Calculated properties

Q: What does SevenNet-l3i5 (machine-learned potential) give for NiTi2 (Fm-3m)?
A: The formation energy is -0.07 eV/atom.
In the lab, NiTi2 (Fd-3m) shows a formation enthalpy of -83.68 kJ/mol, or -0.2891 eV/atom (298 K).

Q: What does r²SCAN give for Sn3Si3C2Ge4 (Pmm2)?
A: The formation energy is 0.41 eV/atom.

Task: estimate the MACE-MPA-0 (machine-learned potential) result for SnHgS2 (R-3m).
Answer: formation energy -0.20 eV/atom

Q: What does MACE-MPA-0+D3(BJ) (machine-learned potential) give for GeHf2O6 (C222)?
A: The formation energy is -2.85 eV/atom.

Q: What does vdW-DF-cx give for VW4GeSi9 (I4mm) (remark: doubtful: it includes the strain energy of another functional's geometry)?
A: The formation energy is -0.34 eV/atom.

Task: estimate the r2SCAN+D3(BJ) result for Ti3CN2 (C2/m).
Answer: formation energy -1.74 eV/atom

Task: estimate the r²SCAN result for VNbO4 (I-4m2) (spins ferromagnetic).
Answer: formation energy -2.69 eV/atom

Q: What does SevenNet-0 (machine-learned potential) give for Zn6Se5Te (P3m1)?
A: The formation energy is -0.67 eV/atom.

Q: What does SCAN give for Sn3SiC4 (P-43m) (remark: doubtful: it includes the strain energy of another functional's geometry)?
A: The formation energy is 0.58 eV/atom.

Q: What does PBE+U give for CuFeZr2F11 (C2/m)?
A: The formation energy is -3.41 eV/atom.

Q: What does MACE-MPA-0 (machine-learned potential) give for TaWCN (Pmm2)?
A: The formation energy is -0.46 eV/atom.

Q: What does GGA-PBEsol give for MgCeLuGe2 (Cmmm)?
A: The formation energy is -0.69 eV/atom.

Q: What does DFT-LDA give for Sc5NiSb3 (P6_3/mcm) (remark: doubtful: it includes the strain energy of another functional's geometry)?
A: The formation energy is -0.85 eV/atom.

Task: estimate the GGA-PBEsol result for SrMgOsO4 (I4mm).
Answer: formation energy -1.78 eV/atom

Task: estimate the DFT-LDA result for Mg6HgTe7 (R3m).
Answer: formation energy -0.73 eV/atom

Task: estimate the PET-OMat-S (machine-learned potential) result for HfSi (Cmcm).
Answer: formation energy -0.46 eV/atom
In experiments on HfSi (Pnma), the formation enthalpy is -34 kcal/mol (298 K, listed as formation energy).

Q: What does GGA-PBEsol give for BiPb2NbO6 (Pmm2)?
A: The formation energy is -1.71 eV/atom.

Q: What does MACE-MPA-0 (machine-learned potential) give for MgZnO2 (C2/c)?
A: The formation energy is -2.14 eV/atom.

Q: What does GGA-PBEsol give for Li3Ag3PAs (P3m1)?
A: The formation energy is -0.33 eV/atom.

Task: estimate the PET-MAD-S 1.6 (machine-learned potential) result for InGa2AlAs4 (R3m).
Answer: formation energy -0.45 eV/atom

Task: estimate the GGA-PBEsol result for RuMnPtNi (Pmmm).
Answer: formation energy -0.07 eV/atom

Task: estimate the GGA-PBE result for CdZnGe2O6 (R3).
Answer: formation energy -1.47 eV/atom

Q: What does PET-MAD-S 1.6 (machine-learned potential) give for NaAg4I5 (C2/m)?
A: The formation energy is -0.62 eV/atom.

Q: What does PET-OMat-S (machine-learned potential) give for Cr2HfCN2 (I4/mmm) (remark: not the ground state)?
A: The formation energy is -0.56 eV/atom.